First-principles data

formula; space group; functional; result
orthorhombic Sc3GeN; Cmcm, #63; DFT-r2SCAN; resistivity times mean free path along worst axis 60.4 ×10⁻¹⁶ Ω m²
monoclinic In8Ga3Bi2; C2/m, #12; DFT-r2SCAN; resistivity times mean free path along worst axis 15.9 ×10⁻¹⁶ Ω m²
NbMoGe; Pnma; DFT-r2SCAN; resistivity times mean free path along worst axis 19.0 ×10⁻¹⁶ Ω m²
tetragonal ScZnGa5; P4/mmm, #123; DFT-r2SCAN; resistivity times mean free path along worst axis 12.7 ×10⁻¹⁶ Ω m²
BiFe2OsO8; Cmmm; r2SCAN+U; resistivity times mean free path along worst axis 917 ×10⁻¹⁶ Ω m²
rhombohedral Ba3YAl8; R3m, #160; DFT-r2SCAN; resistivity times mean free path along worst axis 23.9 ×10⁻¹⁶ Ω m²
Pd2Cu2Ag7; C2/m; DFT-r2SCAN; resistivity times mean free path along worst axis 13.6 ×10⁻¹⁶ Ω m²
trigonal BaSrPt2Ga2; P-3m1, #164; DFT-r2SCAN; resistivity times mean free path along worst axis 34.5 ×10⁻¹⁶ Ω m²
monoclinic Ca8MgZn2; C2/m, #12; DFT-r2SCAN; "resistivity times mean free path along worst axis 32.8 ×10⁻¹⁶ Ω m²; spin polarisation of current 24 %"
La8Ag2Al; C2/m; DFT-r2SCAN; resistivity times mean free path along worst axis 29.3 ×10⁻¹⁶ Ω m²
orthorhombic Li4Pr3Ge4; Immm, #71; DFT-r2SCAN; resistivity times mean free path along worst axis 55.7 ×10⁻¹⁶ Ω m²
rhombohedral La2Pd2Zn15; R-3m, #166; DFT-r2SCAN; resistivity times mean free path along worst axis 22.6 ×10⁻¹⁶ Ω m²